DFT results

* extra gallium atom in a low-density model of amorphous SiO₂, Fermi level at mid-gap: PBEsol on r2SCAN geometries (remark: not checked against measurements; the glass is a bond-switching model) energetically favored charge state 1 e
* Ga atom inserted into amorphous ZrO₂, Fermi level at mid-gap: r2SCAN meta-GGA (remark: not checked against measurements; a learned potential made the glass) energetically favored charge state 3 e
* Sr atom inserted into amorphous AlN, Fermi level at mid-gap: HSE06 on r2SCAN geometries (remark: not checked against measurements; a learned potential made the glass) energetically favored charge state 2 e
* Cd atom inserted into amorphous Si₃N₄, Fermi level at mid-gap: PBEsol on r2SCAN geometries (remark: not checked against measurements; a learned potential made the glass; no lower charge was tried; the guest binds to a flaw of the glass in some cells) energetically favored charge state 0.00 e
* interstitial Ni in a-SiOₓ with stoichiometry parameter x = 1.5, Fermi level at mid-gap: DD-PBE0 on r2SCAN geometries (remark: not checked against measurements; the glass is a bond-switching model) energetically favored charge state 0.00 e
* SiC [P63mc], C on Si's site at the threading edge (a-type) dislocation, 4H polytype, Burgers vector 1/3⟨11-20⟩, line along [0001], glide plane (1-100), lowest core structure found, one defect per 10.1 Å of line: HSE06 on r2SCAN geometries (remark: not checked against measurements) ground-state charge of the core-segregated defect with EF at the middle of the band gap 0.00 e, lowest-formation-energy charge state in the bulk crystal, EF at midgap 0.00 e
* cubic Si [Fd3̄m, no. 227], interstitial Ta at the full screw dislocation core, Burgers vector 1/2⟨110⟩, line along ⟨110⟩, core structure: glide set, reconstructed with a double period, one defect per 15.4 Å of line: HSE06 on r2SCAN geometries (remark: not checked against measurements) ground-state charge of the core-segregated defect with EF at the middle of the band gap 0.00 e, lowest-formation-energy charge state in the bulk crystal, EF at midgap 0.00 e, +1/0 charge-state transition energy at the dislocation core, referenced to the bulk valence band edge 0.40 eV, 0/-1 charge-state transition energy at the dislocation core, referenced to the bulk valence band edge 0.73 eV, bulk defect level (+2/+1) above Ev 0.38 eV, bulk defect level (+1/0) above Ev 0.55 eV
* Co atom inserted into amorphous Al₃O₃N, Fermi level at mid-gap: HSE06 on r2SCAN geometries (remark: not checked against measurements; a learned potential made the glass) energetically favored charge state 1 e
* cubic C [Fd3̄m, no. 227], B on an interstitial site at the 90° Lomer dislocation, Burgers vector 1/2⟨110⟩, line along ⟨110⟩, glide plane (001), core structure: 5/7 ring, one defect per 10.1 Å of line: HSE06 on r2SCAN geometries (remark: not checked against measurements; the crystal between the cell's cores is strongly sheared) ground-state charge of the core-segregated defect with EF at the middle of the band gap -1 e, lowest-formation-energy charge state in the bulk crystal, EF at midgap -1 e, +1/0 charge-state transition energy at the dislocation core, referenced to the bulk valence band edge 0.35 eV, 0/-1 charge-state transition energy at the dislocation core, referenced to the bulk valence band edge 1.79 eV, -1/-2 charge-state transition energy at the dislocation core, referenced to the bulk valence band edge 3.81 eV, bulk defect level (+1/0) above Ev 1.15 eV
* Ta atom inserted into amorphous Si₃N₄, Fermi level at mid-gap: HSE06 on r2SCAN geometries (remark: not checked against measurements; a learned potential made the glass; the guest binds to a flaw of the glass in some cells) energetically favored charge state 1 e
* an extra Mo atom in organosilicate glass (SiCOH) with CH2 as a quarter of its bridges, Fermi level at mid-gap: r2SCAN meta-GGA (remark: not checked against measurements; the glass is a bond-switching model; no lower charge was tried) energetically favored charge state 0.00 e
* Y atom inserted into amorphous TiO₂, Fermi level at mid-gap: r2SCAN meta-GGA (remark: not checked against measurements; a learned potential made the glass) energetically favored charge state 3 e
* one extra Ni atom in 7% F fluorosilicate glass (SiOF), Fermi level at mid-gap: r2SCAN meta-GGA (remark: not checked against measurements; the glass is a bond-switching model) energetically favored charge state 1 e
* cubic InP [F4̄3m, no. 216], Ga_P substitutional defect at a 90° Shockley partial with In core, Burgers vector 1/6⟨112⟩, line along ⟨110⟩, glide plane (111), core structure: glide set, with the double-period reconstruction, one defect per 16.7 Å of line: HSE06 on r2SCAN geometries (remark: not checked against measurements) lowest-formation-energy charge state in the dislocation core, EF − EV = 64% of Eg 2 e, stable q (bulk site, EF 64% of the way from VBM to CBM) -1 e, bulk defect level (+1/0) above Ev 0.52 eV, bulk defect level (0/-1) above Ev 0.77 eV, bulk defect level (-1/-2) above Ev 1.09 eV
* Zn atom inserted into amorphous WO₃, Fermi level at mid-gap: PBEsol on r2SCAN geometries (remark: not checked against measurements; a learned potential made the glass) energetically favored charge state 2 e
* BAs [F-43m], O on As's site at the B core of the 30° Shockley partial, Burgers vector 1/6⟨112⟩, line along ⟨110⟩, glide plane (111), core structure: glide set, with its core atoms paired along the line, one defect per 13.5 Å of line: HSE06 on r2SCAN geometries (remark: not checked against measurements; an electronic state is unsure) ground-state charge of the core-segregated defect with EF at the middle of the band gap 0.00 e, lowest-formation-energy charge state in the bulk crystal, EF at midgap 0.00 e, +1/0 charge-state transition energy at the dislocation core, referenced to the bulk valence band edge 0.65 eV, 0/-1 charge-state transition energy at the dislocation core, referenced to the bulk valence band edge 0.94 eV, bulk defect level (+1/0) above Ev 0.44 eV, bulk defect level (0/-1) above Ev 0.98 eV
* cubic CdTe [F4̄3m, no. 216], S_Te substitutional defect at a 30° Shockley partial with Cd core, Burgers vector 1/6⟨112⟩, line along ⟨110⟩, glide plane (111), core structure: glide set, unreconstructed, one defect per 18.5 Å of line: HSE06 on r2SCAN geometries (remark: not checked against measurements) ground-state charge of the core-segregated defect with EF at the middle of the band gap 0.00 e, lowest-formation-energy charge state in the bulk crystal, EF at midgap 0.00 e
* interstitial Sr in p-OSG (SiCOH), CH3/Si = 2/3, Fermi level at mid-gap: r2SCAN meta-GGA (remark: not checked against measurements; the glass is a bond-switching model) energetically favored charge state 2 e
* hexagonal AlN [P6₃mc, no. 186], Li interstitial at a perfect basal screw dislocation, Burgers vector 1/3⟨11-20⟩, line along ⟨11-20⟩, core structure: shuffle set, in the middle of a six-membered ring, one defect per 12.4 Å of line: HSE06 on r2SCAN geometries (remark: not checked against measurements) ground-state charge of the core-segregated defect with EF at the middle of the band gap 1 e, lowest-formation-energy charge state in the bulk crystal, EF at midgap 1 e, +3/+1 charge-state transition energy at the dislocation core, referenced to the bulk valence band edge 0.52 eV, +1/-1 charge-state transition energy at the dislocation core, referenced to the bulk valence band edge 3.65 eV
* interstitial Ba in p-OSG (SiCOH), CH3/Si = 2/3, Fermi level at mid-gap: HSE06 on r2SCAN geometries (remark: not checked against measurements; the glass is a bond-switching model) energetically favored charge state 2 e
* GaP [F-43m], Mg on Ga's site at the P core of the Lomer edge dislocation, Burgers vector 1/2⟨110⟩, line along ⟨110⟩, glide plane (001), core structure: 5/7 ring, one defect per 15.4 Å of line: HSE06 on r2SCAN geometries (remark: not checked against measurements; the crystal between the cell's cores is strongly sheared) ground-state charge of the core-segregated defect with EF at the middle of the band gap -1 e, lowest-formation-energy charge state in the bulk crystal, EF at midgap -1 e
* Rh atom inserted into amorphous TeO₂, Fermi level at mid-gap: HSE06 on r2SCAN geometries (remark: not checked against measurements; a learned potential made the glass; no lower charge was tried) energetically favored charge state 1 e
* Rh atom inserted into amorphous AlN, Fermi level at mid-gap: HSE06 on r2SCAN geometries (remark: not checked against measurements; a learned potential made the glass; no lower charge was tried) energetically favored charge state 0.00 e